First-principles data

## adsorbate-free Cu (111) facet, surface Cu atom (bonded to 9 Cu, and to Mo of the adsorbate; 0.2 Å below the adsorbate-free surface's top heavy atom) beside intact adsorbed MoO2Cl2, surface coverage 1.14 nm⁻²
RPBE ΔSCF on r2SCAN+rVV10 geometries results
remark: its lab check passed, but had no case like this; partly dissociated, with a bond stretched by over 18%; at best metastable, as a reacted form is lower
Cu 2p3/2 BE (vs. EF, one-point calibration to experiment): 933.04 eV
XPS chemical shift of Cu 2p3/2 from the substrate component: 0.23 eV